Formula, Symmetry, System, Functional, Result, measured
Ru₄AsP, "P4mm, #99", -, rev-vdW-DF2, electronic density of states near the Fermi level (within about 0.2 eV) 1.127 states/eV per atom, -
CaCuOS, "Pmmm, #47", at 20 GPa, PBE, electronic density of states near the Fermi level (within about 0.2 eV) 0.260 states/eV per atom; average Fermi velocity 5.965 10⁵ m/s, -
hcp Ni, P63/mmc, -, LDA, electronic density of states near the Fermi level (within about 0.2 eV) 1.915 states/eV per atom; average Fermi velocity 2.061 10⁵ m/s; spin polarization near EF -83.20 %; largest local magnetic moment (spin contribution) 0.648 μ_B; ΔE vs. FCC 26.75 meV per atom, "Ni (fcc, Fm-3m): ordered moment = 0.6 μB (for Ni, 0 K, neutron diffraction)"
Hf₃C₂, "P6₃/mmc, #194", -, SCAN, electronic density of states near the Fermi level (within about 0.2 eV) 0.238 states/eV per atom, -